First-principles data

Crystal; Symmetry; measured; Theory; Result
La2Th2Ge3; I2_13; -; r2SCAN; "mass per unit volume 8.13 g/cm³; cohesive energy Ec 5.33 eV per atom; Fermi-level density of states 0.92 per eV per atom"
CaY3BiSi3O13; P-3; -; r2SCAN; "mass per unit volume 5.13 g/cm³; energy relative to competing phases 10 meV atom⁻¹; cohesive energy Ec 6.48 eV per atom"
Sc2Os; I4/mmm; -; r2SCAN; "mass per unit volume 7.67 g/cm³; energy relative to competing phases -20 meV atom⁻¹; cohesive energy Ec 5.83 eV per atom; Fermi-level density of states 0.31 per eV per atom"
KLiAgSbSe4; I-4; -; r²SCAN+rVV10; "mass per unit volume 4.49 g/cm³; energy relative to competing phases 18 meV atom⁻¹; cohesive energy Ec 3.10 eV per atom"
Hg5Cd31Te28Se8; P-4m2; -; r²SCAN+rVV10; "mass per unit volume 6.08 g/cm³; energy relative to competing phases 45 meV atom⁻¹; cohesive energy Ec 2.37 eV per atom"
Ta(SeO3)F3; P3; -; vdW-DF-cx; mass per unit volume 5.17 g/cm³
W5Al8; I4/m; -; r2SCAN; "mass per unit volume 9.45 g/cm³; energy relative to competing phases 194 meV atom⁻¹; cohesive energy Ec 5.25 eV per atom; Fermi-level density of states 0.47 per eV per atom"
Ca5Y4Ge10; Amm2; -; r2SCAN; "mass per unit volume 4.79 g/cm³; energy relative to competing phases 35 meV atom⁻¹; cohesive energy Ec 4.24 eV per atom; Fermi-level density of states 0.45 per eV per atom"
HfICl2; Pmmn; -; r²SCAN+rVV10; "mass per unit volume 5.01 g/cm³; energy relative to competing phases 35 meV atom⁻¹; cohesive energy Ec 4.36 eV per atom"
CsSc9Te12; Cm; -; r²SCAN+rVV10; "mass per unit volume 4.76 g/cm³; cohesive energy Ec 4.54 eV per atom; Fermi-level density of states 0.423 per eV per atom"
IrSiTe; Pbca; -; r²SCAN+rVV10; "mass per unit volume 10.13 g/cm³; cohesive energy Ec 5.53 eV per atom"
15R-ZnS; R3m; "ZnS (phase not stated): density = 4.09 g/cm³ (298 K, CVD); ZnS (zinc blende, F-43m): cohesive energy = 609 kJ/mol"; r2SCAN; "mass per unit volume 4.13 g/cm³; energy relative to competing phases -597 meV atom⁻¹; cohesive energy Ec 3.19 eV per atom"
Co4Ge5; P-4c2; -; r2SCAN; "mass per unit volume 8.05 g/cm³; energy relative to competing phases 73 meV atom⁻¹; cohesive energy Ec 4.28 eV per atom; Fermi-level density of states 0.06 per eV per atom"
LuTa2B6; R-3m; -; r2SCAN; "mass per unit volume 11.62 g/cm³; energy relative to competing phases 11 meV atom⁻¹; cohesive energy Ec 7.19 eV per atom; Fermi-level density of states 0.19 per eV per atom"
BiSiSe3; R-3; -; r²SCAN+rVV10; "mass per unit volume 5.75 g/cm³; cohesive energy Ec 3.57 eV per atom"
W2O3(PO4)2; P4_2/m; -; r²SCAN+rVV10; "mass per unit volume 4.96 g/cm³; energy relative to competing phases 28 meV atom⁻¹; cohesive energy Ec 5.99 eV per atom"
Na2BiCu4O8; P21/m; -; r2SCAN; "mass per unit volume 5.69 g/cm³; cohesive energy Ec 3.84 eV per atom; Fermi-level density of states 0.168 per eV per atom"
CaAl2SiO4(OH)4; I4_1/a; density = 2.8 g/cm³ (chantalite, tetragonal); r2SCAN; "mass per unit volume 2.98 g/cm³; energy relative to competing phases 4 meV atom⁻¹; cohesive energy Ec 5.35 eV per atom"
Ba2CaB2N4; C2/m; -; r²SCAN+rVV10; "mass per unit volume 4.29 g/cm³; energy relative to competing phases 5 meV atom⁻¹; cohesive energy Ec 5.59 eV per atom"
MgTiN2; Pmc2_1; -; r2SCAN; "mass per unit volume 3.64 g/cm³; energy relative to competing phases 48 meV atom⁻¹; cohesive energy Ec 5.51 eV per atom"
LiAg24Sr7F48; Cmm2; -; r2SCAN; "mass per unit volume 5.13 g/cm³; energy relative to competing phases 63 meV atom⁻¹; cohesive energy Ec 3.59 eV per atom"
MoGaGe; Pnma; -; r2SCAN; "mass per unit volume 8.24 g/cm³; cohesive energy Ec 4.12 eV per atom; Fermi-level density of states 0.527 per eV per atom"
B4As4S7; P-1; -; r²SCAN+rVV10; "mass per unit volume 3.06 g/cm³; cohesive energy Ec 4.23 eV per atom"
RbLiBa2Th4CO3F12; C2/m; -; r²SCAN+rVV10; "mass per unit volume 7.18 g/cm³; energy relative to competing phases 70 meV atom⁻¹; cohesive energy Ec 6.26 eV per atom"
HfZrGe2SbTe; P4/nmm; -; r²SCAN+rVV10; "mass per unit volume 8.51 g/cm³; energy relative to competing phases -5 meV atom⁻¹; cohesive energy Ec 5.09 eV per atom; Fermi-level density of states 0.22 per eV per atom"
NdSmGa2O6; P2_1/m; -; r2SCAN; "mass per unit volume 7.68 g/cm³; energy relative to competing phases 8 meV atom⁻¹"
Li2Zn5As4; P-42m; -; r2SCAN; "mass per unit volume 5.25 g/cm³; energy relative to competing phases 27 meV atom⁻¹; cohesive energy Ec 2.41 eV per atom; Fermi-level density of states 0.04 per eV per atom"
TlAlO2; R32; -; r2SCAN; "mass per unit volume 7.36 g/cm³; energy relative to competing phases -13 meV atom⁻¹; cohesive energy Ec 5.17 eV per atom"
CoIn3; P42/mnm; -; r²SCAN+rVV10; "mass per unit volume 8.30 g/cm³; cohesive energy Ec 3.25 eV per atom; Fermi-level density of states 0.22 per eV per atom"
Cs2ZnSi4; Fddd; -; r2SCAN; "mass per unit volume 2.99 g/cm³; energy relative to competing phases 47 meV atom⁻¹; cohesive energy Ec 3.12 eV per atom"
Pa2N3F; P42/mcm; -; r2SCAN; "mass per unit volume 10.64 g/cm³; energy relative to competing phases 41 meV atom⁻¹; cohesive energy Ec 7.10 eV per atom"
La3ErO6; R-3; -; r2SCAN; "mass per unit volume 6.52 g/cm³; energy relative to competing phases 5 meV atom⁻¹"